1. SnF3⁻ formation from gaseous SnF3I by electron-induced ion-pair dissociation with loss of I⁺: r2SCAN-D4//ωB97X-D3(BJ) (remark: not checked against measurements) thermodynamic threshold (T = 0 K) 8.83 eV
2. Si (Fd-3m) with Sb on 1.56% of the Si sites (7.7×10²⁰ cm⁻³), periodic array of neutral dopants, at the undoped r2SCAN lattice, no spin-orbit coupling: LAK on r2SCAN geometries (remark: not checked against measurements) penetration of the Fermi level into the conduction band 0.227 eV
3. amorphous In-Ga-Zn-O (In:Ga:Zn = 2:1:1), Ga atom (neighbours O at 1.86, 1.91, 1.95, 1.97 and 2.02 Å; H at 1.90 Å; nearest metal Zn at 2.86 Å; 1.9 Å from the defect) at interstitial H (charge 0; as H on metal; nearest metals Ga at 1.9 Å, Zn at 2.6 Å, Ga at 2.7 Å, Ga at 2.8 Å and In at 2.9 Å): LAK on r2SCAN geometries (remark: a learned potential made the glass; the isotropic part lacks core polarization; this form is never the stable one in HSE06) ⁶⁹Ga Fermi-contact hyperfine constant -229 MHz, principal hyperfine parameter Aii(⁶⁹Ga), smallest by absolute value -206 MHz, ⁶⁹Ga hyperfine coupling Ayy (intermediate-magnitude principal value) -239 MHz, principal ⁶⁹Ga hyperfine coupling constant of largest magnitude -241 MHz
4. monoclinic HfO2 [P21/c], vacancy of O, on the O site with 3 Hf neighbours at a mean 2.08 Å, net spin 0 μB at charge +2 and 1 μB at charge +1: DFT-r2SCAN (remark: from an extrapolated curve; such barriers missed their lab check, and real ones can be far lower) electron capture barrier Eb (classical, CCD, initial charge state q = +2) 0.07 eV
5. hydrogen interstitial near the heterointerface of an amorphous Al2O3 film on amorphous In3GaZn2O8, amorphous Al2O3 layer, 3.2 Å away from interface 1, bonded to 1 oxygen when the charge is +1, and to 2 aluminum and 1 zinc when it is -1: DFT-HSE06 (remark: one site in one model; a metastable level; its depth differs with its charge; this method missed its lab check) thermodynamic charge-state transition energy (0/-1) measured from the valence band top of amorphous In3GaZn2O8 2.23 eV, CTL (0/-1) depth below the a-In3GaZn2O8 CBM 0.03 eV, thermodynamic charge-state transition energy (0/-1) measured from the valence band top of amorphous Al2O3 2.22 eV, CTL (0/-1) depth below the a-Al2O3 CBM 3.22 eV
6. aqueous-phase ligand substitution [Cu(H2O)6]²⁺ + SO3²⁻ → [Cu(SO3)(H2O)3] + 3 H2O, ligand, in any protonation state: sulfite: PBE0-D3(BJ)/SMD//B3LYP-D4 with no outer waters (remark: the same calculation in ωB97M-V/SMD missed its lab check; the method's mean absolute error on like measurements is 8.8 log units) log10 of the stability constant at 25 °C 22.0
7. gaseous ZrCl2(NMe2), name: dichloro(dimethylamido)zirconium: binary-encounter-Bethe (BEB) theory on Hartree-Fock orbitals with an ωB97M-V threshold (remark: not checked against measurements; Hartree-Fock's electronic state may differ from DFT's) Maxwellian electron-impact ionization rate coefficient at Te = 2 eV 7.4e-16 m³/s, Maxwellian electron-impact ionization rate coefficient at Te = 3 eV 4.6e-15 m³/s, Maxwellian electron-impact ionization rate coefficient at Te = 5 eV 2.6e-14 m³/s, Maxwellian electron-impact ionization rate coefficient at Te = 10 eV 1.3e-13 m³/s
8. free-standing 2H-MoS2 ML with Ta at one Mo site and an H atom adsorbed beside it: rev-vdW-DF2 thermodynamically stable charge state with the Fermi level at mid-gap 0.00 e
9. magnesium aluminate spinel, N interstitial defect: r2SCAN with HSE06 band edges (remark: a lower state may be missing; an unsure finite-size correction; the host's gap may be too narrow) transition level ε(3+/+) measured from the VBM 1.39 eV, transition level ε(3+/+) measured down from the CBM 5.79 eV, transition level ε(−/3−) measured from the VBM 5.92 eV, transition level ε(−/3−) measured down from the CBM 1.27 eV
10. aqueous conversion of [VO(O2)(OH)(H2O)3] (distorted pentagonal bipyramidal, singlet, ligand bound by 2 O) to [VO(O2)(OH)(H2O)2] (trigonal prismatic, singlet, ligand bound by 2 O), balanced by liquid water; ligand, in any protonation state: peroxide: PBE0-D3(BJ)/SMD//B3LYP-D4 with no outer waters (remark: not checked against measurements) standard free energy change ΔG° at 25 °C -26.9 kJ mol⁻¹
11. Cu_5 on H-terminated Si(100)-(2×1), one H per dimer atom, lowest in energy among the heaped or upright isomers: r2SCAN+rVV10 shortest intracluster Cu–Cu distance 2.28 angstrom, shortest interatomic distance to H in the surface 1.58 angstrom, cluster charge by Bader (QTAIM) partitioning -0.20 e, cluster-projected net spin moment, Hirshfeld scheme 0.5 μ_B, energy to detach the cluster from the support with its shape held frozen (positive if bound) 4.91 eV
12. zinc-blende boron arsenide, N interstitial defect, q = +1, defect density 1×10²⁰ cm⁻³, RTA at 300 K, without phonon-carrier scattering: HSE06 (partly with r2SCAN force constants) + T-matrix and Boltzmann transport (remark: the same calculation in r2SCAN missed its lab check on dopants that give free carriers; from a small supercell, whose images affect the defect strongly; rough, as an atom is too loosely held to be harmonic) phonon frequency at 50% cumulative lattice thermal conductivity 2.9 THz, phonon mean free path at 50% cumulative thermal conductivity 170 nm
13. single Fe atom on suspended single-layer GaS with one V_S in the top face, transition-state structure for through-plane migration across the sheet: r2SCAN+rVV10 height above the mid-plane of the sheet -1.28 angstrom, QB(Fe) 0.50 e, Hirshfeld-partitioned spin magnetization on Fe 2.29 μ_B, total magnetic moment 2 μ_B, shortest Fe–Ga distance d_min 2.31 angstrom, shortest Fe–S distance d_min 2.38 angstrom
14. aqueous oxidation of the Si-Si bond of Si(OH)3-SiH2BH3⁻ (a cluster model of boron-doped silicon) by peracetic acid, one-step oxidation, [etchant] = 1 M, 3 extra explicit H2O: ωB97M-V/SMD//B3LYP-D4 (remark: this method missed its lab check) E_elec(RC) rel. to isolated reactants -51.7 kJ mol⁻¹, electronic energy of the transition state relative to the separated reactants (2 Si-O bonds form, Si-Si breaks, O-O breaks and 2 H transfers) 32.9 kJ/mol, relative electronic energy of the product complex (separated reactants set to zero) -612.2 kJ mol⁻¹
15. Al3Ni [Pnma], Al-on-Ni antisite: PBEsol + defect scattering theory (remark: not checked against measurements) direction-averaged residual resistivity per atomic percent in the dilute limit 11.4 μΩ cm per at.%
16. gas-phase bond fission of RhH(OAc)2 yielding Rh(OAc)2 + H: ωB97M-V//ωB97X-D3(BJ) (remark: not checked against measurements) ΔE_diss(0 K) 2.50 eV